B on a lattice site neighboring an interstitial Fe atom in elemental silicon (charge +1, spin 2, about Cs symmetry, nucleus: Si with 4 Si at 2.36 to 2.40 Å and 1 Fe at 2.87 Å, 2.87 Å from the atom with the most spin, mean of 2 alike) was studied in DD-PBE0 on HSE06 geometries (remark: the isotropic part lacks core polarization), where its isotropic hyperfine constant a(²⁹Si) equals -5.97 MHz and its anisotropic HF interaction constant b for ²⁹Si (defined by A∥ = a + 2b) equals -0.60 MHz.
Within HSE, a B-on-Si substitution neighboring an interstitial F atom in alpha-quartz silicon(IV) oxide (P3_221, No. 154) (charge -1, spin 1/2, about C1 symmetry, nucleus: Si with 5 O at 1.64 to 1.84 Å, 1.84 Å from the atom with the most spin) (remark: the isotropic part lacks core polarization) is found to have an isotropic hyperfine constant a(²⁹Si) of 55.5 MHz and an anisotropic HF interaction constant b for ²⁹Si (defined by A∥ = a + 2b) of -2.07 MHz.
An O-on-C substitution neighboring a Si vacancy in 4H-carborundum (4H polytype, charge -1, spin 1/2, on the hexagonal site of C and the quasi-cubic site of Si, about C1 symmetry, nucleus: Si with 4 C at 1.83 to 1.90 Å, 1.83 Å from the atom with the most spin) was studied in PBEsol on HSE06 geometries (remark: the isotropic part lacks core polarization), where its isotropic hyperfine constant a(²⁹Si) equals 20.5 MHz and its anisotropic HF interaction constant b for ²⁹Si (defined by A∥ = a + 2b) equals 0.51 MHz.
A C-on-N substitution neighboring a C-on-N substitution in β-trisilicon tetranitride (charge -1, spin 1/2, on the N site with 3 Si at a mean 1.73 Å and the N site with 3 Si at a mean 1.73 Å, about C3h symmetry, nucleus: Si with 4 N at 1.73 Å, 3.88 Å from the atom with the most spin, mean of 3 alike) was studied in DD-PBE0 on HSE06 geometries (remark: this charge is never the stable one; the isotropic part lacks core polarization), where its isotropic hyperfine constant a(²⁹Si) equals 1.05 MHz and its anisotropic HF interaction constant b for ²⁹Si (defined by A∥ = a + 2b) equals 0.17 MHz.